Task: estimate the r2SCAN result for wurtzite AlN alloyed with Sr and Sn at 4.17% and 4.17% of the cation sites, respectively (0 GPa, one Al44Sr2Sn2N48 quasirandom supercell, spatially uniform +P to −P switching through P6_3/mmc) (remark: the same calculation in r2SCAN+rVV10 missed its lab check; real films switch at far lower fields).
Answer: intrinsic coercive field from the maximum slope of the switching path, forward 32.8 MV/cm and backward intrinsic coercive field (maximum-slope estimate from the switching path) 33.3 MV/cm

Task: estimate the transition-state theory on HSE06-D3(BJ)//r2SCAN+rVV10 result for the reaction O-H* + Si(nPr)(OMe)3 → O-Si(nPr)(OMe)2* + MeOH (Si(nPr)(OMe)3 = trimethoxy(propyl)silane) on amorphous Ta2O5 with 4.7 OH/nm² (cell footprint 1.27 nm², gas pressure set to 10 Pa) (remark: r2SCAN+rVV10 missed its lab check on sticking probabilities; one patch of a glass that a learned potential made; the saddle may be that of another motion; the slab has a lower form).
Answer: Arrhenius activation energy for reaction from the adsorbed state (250 °C) 1.13 eV, log10(k/s⁻¹) from the adsorbed state at 250 °C 2.1 and base-10 logarithm of the reactive sticking coefficient, 250 °C -4.2

Task: estimate the PBEsol (partly with r2SCAN force constants) + T-matrix and Boltzmann transport result for substitutional Cl on the O site in sapphire (alumina) (q = +1, n_def = 1 × 10²⁰ cm⁻³, no scattering by free carriers) (remark: the same calculation in r2SCAN missed its lab check on dopants that give free carriers; the defect's scattering is probably a little low).
Answer: mean inverse phonon lifetime at 2 THz from defect-induced force-constant changes alone 0.27 ns⁻¹, mean inverse phonon lifetime at 3 THz from defect-induced force-constant changes alone 1.4 ns⁻¹, mean inverse phonon lifetime at 4 THz from defect-induced force-constant changes alone 5.1 ns⁻¹, mean inverse phonon lifetime at 6 THz from defect-induced force-constant changes alone 66 ns⁻¹, mean inverse phonon lifetime at 8 THz from defect-induced force-constant changes alone 120 ns⁻¹ and mean inverse phonon lifetime at 12 THz from defect-induced force-constant changes alone 140 ns⁻¹

Task: estimate the PBE0-D3(BJ)//ωB97X-D3(BJ) result for the dissociation of gaseous Co(CO)(NO)(PH3) into Co(CO)(NO) and PH3 (remark: not checked against measurements).
Answer: BDE at 0 K 1.19 eV

Q: What does DD-PBE0 on HSE06 geometries give for Co on Hf's site in monoclinic HfO2 (P21/c) (charge 0, spin 5/2, about C1 symmetry, nucleus: Hf with 7 O at 2.04 to 2.24 Å, 3.78 Å from the atom with the most spin) (remark: a lower, rearranged state exists)?
A: The Voronoi spin population of the atom is 0.009 electrons.

Task: estimate the ωB97M-V/SMD//B3LYP-D4 with 12 explicit outer waters plus a DLPNO-CCSD(T) correction found without them result for the dissociation of aqueous [Al(HO2)(H2O)5]²⁺ into [Al(HO2)(OH)(H2O)4]⁺ and H⁺ (ligand, in any protonation state: peroxide) (remark: the same calculation in ωB97M-V/SMD missed its lab check; the method's mean absolute error on like measurements is 1.9 log units).
Answer: acidity constant pK_a at 25 °C 6.4

Task: estimate the DD-RSH-CAM result for substitutional Sb on the B site in Al7BN8 (Cm, #8) (atomically ordered alloy) (remark: this charge state isn't settled).
Answer: nearest-neighbor Sb-N distance (charge state -4) 2.13 Å and displacement of Sb from the lattice site in charge state -4 0.11 Å

Task: estimate the r2SCAN+rVV10//rev-vdW-DF2 result for surface-bound SiHI2 on (10-11)-oriented hexagonal MoSi2 with silicon termination (remark: the same calculation in rev-vdW-DF2 missed its lab check; the surface itself rearranges; an adsorbate has partly split; some starts fell apart, so it may be short-lived).
Answer: formation energy E_f with respect to gaseous HI, SiH4 and H2 -2.89 eV